Calculated properties

## rhombohedral NaRhTe2 [R-3m, No. 166]
LDA results
remark: doubtful: it includes the strain energy of another functional's geometry
heat of formation: -0.50 eV atom⁻¹

## orthorhombic ordered WSi0.75Ge1.25 [Imm2, No. 44]
r2SCAN results
heat of formation: -0.01 eV atom⁻¹

## hexagonal Hf4GaC2Se [P-6m2, No. 187]
HSE06 results
remark: doubtful: it includes the strain energy of another functional's geometry
heat of formation: -1.08 eV atom⁻¹

## V2ZnN [R-3m]
PBEsol results
heat of formation: -0.76 eV atom⁻¹